orthorhombic Pd<sub>2</sub>AlCu in Pmma, 2:2 superlattice; HSE06 hybrid DFT; formation energy: -0.74 eV/atom
rhombohedral V<sub>2</sub>Ru<sub>3</sub>Ge<sub>2</sub> in R3m; TM (remark: doubtful: it includes the strain energy of another functional's geometry); formation energy: -0.40 eV/atom
Cu5Au5Sn2 in P2, 1 + 1 superlattice; r2SCAN meta-GGA; formation energy: 0.00 eV/atom
CsRbMg2Sb2 in P4mm; HSE06 hybrid DFT; formation energy: -0.68 eV/atom
TaVCo2Ni2Si6 in Pm, 2 + 2 superlattice; SevenNet-l3i5 (machine-learned potential); formation energy: -0.42 eV/atom
Mo4AlRuN2 in P-6m2, 2 + 2 superlattice; GGA-PBEsol; formation energy: -0.33 eV/atom
Sr4Hg3Ga in Pmm2; HSE06 hybrid DFT; formation energy: -0.47 eV/atom
hexagonal Cr<sub>3</sub>N in P6<sub>3</sub>22; MACE-MPA-0 (machine-learned potential); formation energy: -0.26 eV/atom
orthorhombic Sc<sub>2</sub>NiRuGa<sub>2</sub> in Pmma, 1:1 superlattice; HSE06 hybrid DFT; formation energy: -0.66 eV/atom
NaPoSeS in I-4m2, 1 + 1 superlattice; HSE06 hybrid DFT (remark: doubtful: it includes the strain energy of another functional's geometry); formation energy: -0.51 eV/atom
monoclinic Ga<sub>4</sub>P<sub>2</sub>SbAs in Pm, 2:2 superlattice; AM05; formation energy: -0.27 eV/atom
orthorhombic Ta<sub>2</sub>Nb<sub>2</sub>Mn<sub>3</sub>Fe in Pmm2, 4:4 superlattice; PET-OMat-S (machine-learned potential); formation energy: -0.18 eV/atom
ZrNb2N in P4/nmm; r2SCAN meta-GGA; formation energy: -0.95 eV/atom
Cs2PdBiSb in C2/m, 2 + 2 superlattice; GGA-PBEsol; formation energy: -0.45 eV/atom
rhombohedral KGdSe<sub>2</sub> in R-3m; r2SCAN meta-GGA (remark: doubtful: it includes the strain energy of another functional's geometry); formation energy: -2.02 eV/atom
BaMg3Ag2 in P6/mmm; r2SCAN meta-GGA; formation energy: -0.18 eV/atom